Calculated properties

DFT-r2SCAN gives Sc2Cu4Ga3 (Cmce) an interband ε2 (0.5 eV) of 121, an interband ε2 (0.75 eV) of 72, an interband ε2 (1 eV) of 42, an interband ε2 (1.25 eV) of 29, an interband ε2 (1.5 eV) of 19 and an interband ε2 (2 eV) of 12.
DFT-r2SCAN gives La2Zn (C2/m) an interband ε2 (0.5 eV) of 110, an interband ε2 (0.75 eV) of 79, an interband ε2 (1 eV) of 56, an interband ε2 (1.25 eV) of 43, an interband ε2 (1.5 eV) of 32 and an interband ε2 (2 eV) of 23.
DFT-r2SCAN gives L21 Co2NbGa an interband ε2 (3 eV) of 34 and an interband ε2 (5 eV) of 10.
DFT-r2SCAN predicts that Pt6Al2B (Fm-3m) has an interband ε2 (0.5 eV) of 12, an interband ε2 (0.75 eV) of 5.1, an interband ε2 (1 eV) of 8.1, an interband ε2 (1.25 eV) of 22, an interband ε2 (1.5 eV) of 36 and an interband ε2 (2 eV) of 40.
DFT-r2SCAN predicts that NbPdAu (Pnma) has an interband ε2 (3 eV) of 15 and an interband ε2 (5 eV) of 11.
DFT-r2SCAN gives ZrCuGa (Imm2) an interband ε2 (3 eV) of 11 and an interband ε2 (5 eV) of 11.
r2SCAN+rVV10 predicts that Ba2RhCu2 (R-3m) has an interband ε2 (0.5 eV) of 53, an interband ε2 (0.75 eV) of 43, an interband ε2 (1 eV) of 25, an interband ε2 (1.25 eV) of 15, an interband ε2 (1.5 eV) of 10 and an interband ε2 (2 eV) of 9.0.
DFT-r2SCAN gives Au5GaSb (P4/mmm) an interband ε2 (0.5 eV) of 100, an interband ε2 (0.75 eV) of 78, an interband ε2 (1 eV) of 66, an interband ε2 (1.25 eV) of 37, an interband ε2 (1.5 eV) of 27 and an interband ε2 (2 eV) of 14.